Computed values

Within HISS, an O vacancy with added F near the interface of SiO2 on Si(001) (model 3) (1.8 Å into the amorphous SiO2 from interface 1) (remark: one site in one model; not checked against measurements) is found to have a binding energy (positive if bound) relative to a free F atom (Fermi level at the VBM of Si) of 5.38 eV and a binding energy (positive if bound) relative to a free F atom (Fermi level at mid-gap of Si) of 4.68 eV.
A surface O atom (bonded to 3 Ru, and to W of the adsorbate; 0.1 Å above the adsorbate-free surface's top heavy atom) beside intact adsorbed WCl5 on Ru(0001), with a quarter layer of O in hcp hollows (2×2) (coverage 0.99 per nm²) was studied in RPBE ΔSCF on r²SCAN+rVV10 geometries (remark: its lab check passed, but had no case like this), where its core-level O 1s binding energy (from the Fermi level, calibrated to one measured line) equals 531.14 eV.
indium interstitial in amorphous Ru50Ti50 (largest interstitial voids as initial sites, relaxed, arithmetic mean over sites) was studied in DFT-r2SCAN (remark: not checked against measurements; a learned potential made the glass; some hops end in hardly any well), where its solution energy at the easiest hop's saddle (against bulk In) equals 1.28 eV.
wurtzite GaN co-doped with Mg (16.7% of cation sites) and Zr (16.7% of cation sites) (biaxially strained (+2%) (0001) film, single Ga32Mg8Zr8N48 SQS, coherent polarization reversal through the layered hexagonal phase) was studied in DFT (LDA) (remark: not checked against measurements), where its switching barrier equals 229.7 meV per formula unit, its energy of the reversed state relative to the start, with the dopants left in place equals -1.3 meV per formula unit and its spontaneous polarization (half the charge switched along c) equals 109.6 μC/cm².
The etch step *NiBr + *Br → NiBr2(g) (the Ni is an adatom, and takes Br from the terrace) on Ni(111) + 1.2 Br nm⁻² (terrace) (0.83 nm² surface cell) was studied in r²SCAN+rVV10 (remark: not checked against measurements), where its reaction energy (to the adsorbed products, before desorption) equals -0.10 eV.
gas-phase protolytic ligand exchange between Al(CH3)3 and (CH3)2NNH2 forming Al(CH3N(CH3)NH)(CH3)2 and CH4 was studied in ωB97M-V//ωB97X-D3(BJ), where its reaction enthalpy at 298 K equals -108.3 kJ/mol, its Gibbs energy of reaction at 100 °C and 1 bar equals -94.1 kJ/mol, its Gibbs energy of reaction at 200 °C and 1 bar equals -90.6 kJ/mol, its Gibbs energy of reaction at 300 °C and 1 bar equals -87.1 kJ/mol and its Gibbs energy of reaction at 400 °C and 1 bar equals -83.6 kJ/mol.
Within DFT-r2SCAN, an O atom (bonded to 2 Ga and 1 Zn; 3.47 Å from the defect) at an O vacancy holding one H (charge +1; as H on metal; the missing O was bonded to 2 Ga and 2 Zn; nearest metals Zn at 1.9 Å, Ga at 1.9 Å, Zn at 2.4 Å, Ga at 2.4 Å and Zn at 3.4 Å) in amorphous Ga-Zn oxide (Ga:Zn = 2:1) (remark: not checked against measurements; a learned potential made the glass; without the cell's charged background, about 0.2 eV higher per unit of positive charge; with the core hole its sign may differ) is found to have an initial-state O 1s binding-energy shift (relative to its element's mean in the defect-free film) of 0.30 eV and an initial-state O 1s binding-energy shift (relative to the same atom without the defect) of 0.00 eV.
Within DFT-r2SCAN, interstitial P at the Σ7 (321)[-111] symmetric tilt grain boundary in bcc W (one P atom per 0.38 nm² of boundary, pulled along its normal at 0 K with the lateral lattice held, 60-site bicrystal 5.5 Å across at its narrowest with boundaries 13 Å apart, strain counted from the clean bicrystal's length, tension positive) (remark: not fully relaxed) is found to have a normal stress (at 18% strain) of 20.2 GPa and a normal stress (at 21% strain) of 16.2 GPa.
A W dopant on a Be site in wurtzite beryllium monoxide in P6_3mc was studied in DFT-r2SCAN (remark: this charge state isn't settled), where its distance from the W atom to its nearest neighbour, O (charge +1) equals 1.88 Å, its displacement of the W atom from the lattice site (charge +1) equals 0.32 Å, its distance from the W atom to its nearest neighbour, O (charge -4) equals 2.01 Å and its displacement of the W atom from the lattice site (charge -4) equals 0.32 Å.
Within HSE06+D3(BJ)//r²SCAN+rVV10, 6-atom Mg cluster on CH3-covered Si(111) with full coverage of one CH3 on each top-layer Si atom (non-reacted adsorption configuration) (remark: the same calculation in r2SCAN+rVV10 missed its lab check; a larger cell may hold a lower, longer shape; the heaped form may be barely stable, or a saddle) is found to have an energy of the heaped or upright form less the flat-lying form of -0.06 eV.
A C atom (in C5H2F6O2; bonded to 3 F and C; one of 2 alike) of reacted hexafluoroacetylacetone (enol) (turned into C5H3F6O3 (with OH from the slab, on Ge)) on germanium (100) surface (2×1) whose dimers each carry one hydrogen atom and one OH group, with all the groups on the same side of the row (adsorbed at an areal density of 0.78/nm²) was studied in r²SCAN+rVV10 (remark: other products may be lower), where its bond length C-F equals 1.34 Å, its bond length C-C equals 1.55 Å and its height above the adsorbate-free surface's top heavy atom equals 1.9 Å.
The reaction N-H* + Cu(acac)2 → N-Cu(acac)* + Hacac (first ligand exchange) on beta-Si3N4 (0001) surface, 6.0 NH2/nm² + 6.0 NH/nm² (1.50 nm² surface cell) was studied in r²SCAN+rVV10 (remark: not checked against measurements), where its adsorption energy before reaction (negative if bound) equals -1.08 eV, its reaction energy (from the separated reactants to the separated products) equals 0.53 eV, its reaction energy (from the separated reactants to the separated products, at the best site found) equals 0.07 eV, its reaction energy (from the separated reactants to the adsorbed products, before desorption) equals -0.14 eV and its desorption energy of the gaseous product equals 0.67 eV.